DFT results

compound, case, method, remark, energy with respect to the AbbA BaC stacking configuration [meV per unit cell], vertical separation between the closest atomic planes of neighboring layers [Å], "out-of-plane potential difference (top minus bottom, in vacuum) [mV]"
bilayer of PtSSe (Se-Pt-S from the bottom) on GaS midway between AbbA BaC and AbbA CbA stacking, "stacking order: bottom → top, anions: uppercase, in-plane lattices: strained to match", r2SCAN+rVV10, not checked against measurements, 15.82, 3.332, -815.6